First-principles data

crystal; space group; method; remark; result
Rb2AgNbSe4; Fddd; r2SCAN+rVV10; -; "elastic tensor component C44 4.3 GPa; elastic tensor component C55 6.2 GPa; elastic tensor component C66 12.1 GPa"
Sc3Pd4In; R-3m; r²SCAN; -; "elastic tensor component C11 187 GPa; elastic tensor component C12 97.9 GPa; elastic tensor component C13 90.2 GPa; elastic tensor component C33 187 GPa; elastic tensor component C44 35.4 GPa; elastic tensor component C14 -10.3 GPa"
PdAu2In3; Cmmm; r²SCAN; elastically unstable; "elastic tensor component C44 -6.0 GPa; elastic tensor component C55 58.5 GPa; elastic tensor component C66 24.9 GPa"
AgNb2Se4; P3m1; r2SCAN+rVV10; -; "elastic tensor component C11 131 GPa; elastic tensor component C12 30.4 GPa; elastic tensor component C13 26.6 GPa; elastic tensor component C33 91.1 GPa; elastic tensor component C44 10.7 GPa; elastic tensor component C14 -0.6 GPa"
CrSnSe3; P21/m; r2SCAN+rVV10; -; "elastic tensor component C44 8.5 GPa; elastic tensor component C55 13.3 GPa; elastic tensor component C66 37.2 GPa; elastic tensor component C15 -0.7 GPa; elastic tensor component C25 -0.1 GPa; elastic tensor component C35 0.6 GPa"
Y6CAs2; P21/c; r²SCAN; -; elastic tensor component C46 -0.4 GPa
MgNiP2O7; C2; r2SCAN+U; -; "elastic tensor component C11 248 GPa; elastic tensor component C12 64.5 GPa; elastic tensor component C13 95.5 GPa; elastic tensor component C22 230 GPa; elastic tensor component C23 124 GPa; elastic tensor component C33 237 GPa"
Cu3NbTe2S2; Cmm2; r²SCAN; -; "elastic tensor component C11 98.0 GPa; elastic tensor component C12 23.1 GPa; elastic tensor component C13 19.7 GPa; elastic tensor component C22 69.1 GPa; elastic tensor component C23 15.9 GPa; elastic tensor component C33 77.9 GPa"